Task: estimate the r²SCAN+rVV10 result for Cs2Sn2Se2S3 (space group C2/c).
Answer: theoretical band-gap energy 1.63 eV

Q: What does r²SCAN+rVV10 give for ordered K$_{0.2}$Li$_{0.8}$Br (space group Cc)?
A: The theoretical band-gap energy is 5.10 eV.

Q: What does r²SCAN+rVV10 give for Ca$_{3}$Cl$_{6}$P$_{8}$Si$_{8}$ (space group C2)?
A: The theoretical band-gap energy is 1.55 eV.

Task: estimate the DFT-HSE06 result for HLaTe (space group P$\bar{6}$m2).
Answer: theoretical band-gap energy 2.45 eV